rock-salt MgS (#225), p-type conduction | r2SCAN + spin-orbit coupling | Seebeck coefficient at 900 K (doping 1e+18 per cm³): 795 μV/K | Seebeck coefficient at 900 K (doping 1e+19 per cm³): 597 μV/K | Seebeck coefficient at 900 K (doping 1e+20 per cm³): 400 μV/K | Seebeck coefficient at 900 K (doping 1e+21 per cm³): 210 μV/K